Computed values

r²SCAN+rVV10 predicts that Nb4AsP3 (P1, No. 1) (remark: doubtful: it includes the strain energy of another functional's geometry) has an energy relative to the ordered C2 structure of -3.296 meV/atom. DFT-PBEsol predicts that Hg3STe2 (P3m1, No. 156) (+0.75% uniaxial strain parallel to [0001]) has a ⟨ε⊥⟩ of -0.241 %. rSCAN gives HfSiC2 (P3m1, No. 156) (in the TiSiC2 lattice) a theoretical direct gap Eg,dir of 1.398 eV. DFT-PBE predicts that PbLaScO4 (I4mm, No. 107) (+3% strain along [001], no Poisson relaxation) has an electron band mass of 0.44 m_0. HSEsol gives a 2D slab of hafnium(IV) selenide a theoretical direct gap Eg,dir of 2.177 eV. In experiments on SrHfO3 (cubic perovskite, Pm-3m), the band gap is 6.1 eV. WC gives strontium hafnium oxide (Cmcm, No. 63) a theoretical E_gap of 3.9 eV. BLYP predicts that GeTiSe4 (Cmmm, No. 65) has a DOS near EF (about ±0.2 eV) of 0.626 states/eV per atom. PET-MAD-S 1.6 (machine-learned potential) predicts that PdNiSi2 (P2_1/m, No. 11) (+1.5% isotropic strain within the (001) plane) has a cell volume per atom of 14 Å³ per atom. DFT-PBEsol predicts that Ca3CTe (Pm-3m) (remark: without LO-TO splitting) has a top zone-centre optical mode of 361 1/cm. DFT-PBE predicts that VTaC2 (R-3m, No. 166) has a DOS near EF (about ±0.2 eV) of 0.421 states/eV per atom and an average vF of 4.762 10⁵ m/s. DFT-PBEsol predicts that AuGa2 (Fm-3m) (remark: without LO-TO splitting) has a top zone-centre optical mode of 154 1/cm. MACE-MPA-0 (machine-learned potential) predicts that MgCdZn4O6 (Cm, No. 8) has a cell volume per atom of 13 Å³ per atom.